Simulation summary

formula; space group; system; theory; remark; result
trigonal Pt₂Al₃; #164; point defect Hg_Al (6-fold site), substitution level 1/18; DFT (r2SCAN); -; DOS within ~0.4 eV of EF 0.198 states/eV per atom
orthorhombic LuNiAl₂; #63; (0 0 1) surface, film 6.8 angstroms in thickness; DFT (PBEsol); -; calculated band gap 0.00 eV
Fr2KCdF6; I4/m; neutral F vacancy (site 2 of 2), 30-atom cell, from the pure elements; r2SCAN+SOC; doubtful: it includes the strain energy of another functional's geometry; formation energy E_f 0.70 eV
Hf2NbS3Te3; P3m1; Sb substituting for Te (site 2 of 3), 1 in 12; rev-vdW-DF2; -; DOS within ~0.4 eV of EF 0.445 states/eV per atom
La2Zr2O5Te2; I4/mmm; -; SevenNet-0 (machine-learned potential); -; volume per atom 20.7 Å^3/atom
In4AsP3S8Se8; C2; -; DFT (r2SCAN); -; "mean bond length at the P site for 4-fold coordination 2.128 angstrom; mean bond length at the As site for 4-fold coordination 2.253 angstrom"
SrSnF6; Fm-3m; (001) surface, 13.1 Å film; PBEsol+D3(BJ); -; E_vac − E_CBM 3.99 eV
rhombohedral Ca₄PdO₆; #167; point defect N_O, substitution level 1/24; hybrid DFT (HSE06); -; energy of substitution 4.75 eV
monoclinic La₂AgSi; #11; neutral point defect La_Ag, periodic cell with 32 atoms; hybrid DFT (HSE06); -; DOS within ~0.4 eV of EF 0.725 states/eV per atom
cubic FeCoNi₆; #225; -; HISS; -; "DOS within ~0.4 eV of EF 0.364 states/eV per atom; degree of spin polarisation around EF -44.70 %; largest single-site spin moment (m_max) 3.386 μ_B"
monoclinic ordered GeS₀.₂₅Se₀.₇₅; #11; 2D sheet, 2-layer; hybrid DFT (HSE06); -; E_vac − E_CBM 3.40 eV
triclinic MgV₄O₁₀; #2; neutral point defect v_V (4-fold site), periodic cell with 30 atoms; DFT (r2SCAN); -; "calculated largest Eg near the Fermi energy 1.654 eV; calculated energy gap between occupied and unoccupied states 1.654 eV"
rhombohedral Rh₃InPbS₂; #166; neutral point defect V_Pb, 28-atom supercell, elemental reference states; DFT (r2SCAN); -; formation energy E_f 2.61 eV
tetragonal AuCu₄Mg₄; #139; -; DFT (PBEsol); -; DOS within ~0.4 eV of EF 0.306 states/eV per atom
orthorhombic CsAuS; #63; (1 0 0) surface, film 10.4 angstroms in thickness; DFT (r2SCAN); -; ionization energy 4.04 eV
tetragonal YCu₄P₂; #136; (0 0 1) surface, film 5.6 angstroms in thickness; HISS; -; calculated band gap 0.00 eV
IrInO4; P21/c; (001) surface, 5.2 Å film; r2SCAN+SOC; -; ionization energy 6.03 eV
Rb3KH4; Pm-3m; neutral H vacancy (next to 6 Rb), 32-atom cell, from the pure elements; WC; -; formation energy E_f 1.31 eV
monoclinic ordered W₀.₇₅Mo₀.₂₅Se₀.₇₅Te₁.₂₅; #8; -; r2SCAN+rVV10; -; "length of lattice vector a 28.49 angstrom; unit-cell parameter b 3.447 angstrom; unit-cell parameter c 5.971 angstrom"
trigonal PdPtNiTe₆; #149; -; vdW-DF-cx; doubtful: it includes the strain energy of another functional's geometry; E_form -0.31 eV atom⁻¹
orthorhombic GaAl₂P₂Sb; #44; neutral point defect V_Al (next to 4 P), 30-atom supercell, elemental reference states; hybrid DFT (HSE06); doubtful: it includes the strain energy of another functional's geometry; formation energy E_f 5.22 eV
monoclinic ordered Ba₀.₅Sr₀.₂₅Ca₀.₂₅Te; #10; -; vdW-DF; doubtful: it includes the strain energy of another functional's geometry; energy relative to the composition-weighted average of BaSrTe₂ and BaCaTe₂ in their R3̄m forms 4.735 meV/atom
Na2B2Se7; P-1; -; DFT (r2SCAN); -; "calculated largest Eg near the Fermi energy 1.840 eV; calculated energy gap between occupied and unoccupied states 1.840 eV"
CuAgHgSiSe2Te2; Aem2; -; DFT (r2SCAN); doubtful: the cell and its end members may not have kept one structure; energy relative to the composition-weighted average of Cu₂HgSiSe₂Te₂ and Ag₂HgSiSe₂Te₂ in their Aem2 forms -13.07 meV/atom